PBEsol on HSE06 bands+SOC predicts that wurtzite ZnS in P63mc (-4.5% uniaxial strain along [1-100]) has an orientation-averaged electron mobility at 300 K of 450.6 cm²/(V s), a μe along the stress axis at 300 K of 411.7 cm²/(V s), a mean electron mobility transverse to the applied stress at 300 K of 470.1 cm²/(V s), a hole mobility μh at 300 K (averaged over directions) of 66.74 cm²/(V s), a μh along the stress axis at 300 K of 128.1 cm²/(V s) and an average hole mobility perpendicular to the stress at 300 K of 36.08 cm²/(V s). Experimentally, unstrained ZnS (phase not stated) has an electron mobility of 180 cm²/(V s) (300 K, high purity). Experimentally, unstrained ZnS (β, zincblende, F-43m) has a hole mobility of 10 cm²/(V s).

r²SCAN predicts that monoclinic MoTlOCl4 in C2 has a max. atomic spin moment ms of 0.468 Bohr magnetons.

GGA-PBEsol predicts that KRb3Cl4F4 in Amm2 has a low-frequency dielectric constant of 8.6.

MACE-MPA-0 (machine-learned potential) gives hexagonal Fe6BSiGe in P-6 an aggregate shear-wave velocity VS of 3.252 km/s and a Debye characteristic temperature from elastic data of 489.6 K.

GGA-PBEsol predicts that ZnHgSe2 in Cm (+2% uniaxial strain along [001], other dimensions held) has an elastic strain energy of 2.618 meV per atom and a longitudinal stress in uniaxial tension (+) or compression (−) of 1.640 GPa.

r²SCAN gives Ta2Sn in I4/mmm a bulk modulus B of 177 GPa.

r²SCAN gives orthorhombic InGa2Sb2P in Cmc21 a density of 5.314 g/cm^3, an average nearest-neighbor distance ⟨dNN⟩ of 2.506 angstrom, a lattice parameter along the a axis of 4.242 angstrom, a b lattice parameter of 22.09 angstrom, a lattice constant c of 7.052 angstrom and an average bond length from P to its 4 closest atoms of 2.466 angstrom.

r²SCAN gives tetragonal TaTi2C3 in P4/nmm a formation energy of -0.98 eV atom⁻¹.